According to DFT-r2SCAN, Sc12Co6Ge (Im-3) has an intraband plasma frequency of 1.30 eV, a Fermi-surface rms average of v_F of 1.75 ×10⁵ m/s, a ρλ of 54.5 ×10⁻¹⁶ Ω m² and a spin polarisation of the current of 16 %.

At the DFT-r2SCAN level, Ir8Pd (I4/mmm, tetragonal) shows an intraband plasma frequency of 6.67 eV, a Fermi-surface rms average of v_F of 5.04 ×10⁵ m/s, a ρλ of 5.96 ×10⁻¹⁶ Ω m², a lowest Drude plasma frequency of 6.59 eV, a max. plasma freq. of 6.83 eV and a ρλ product along the best axis of 5.61 ×10⁻¹⁶ Ω m².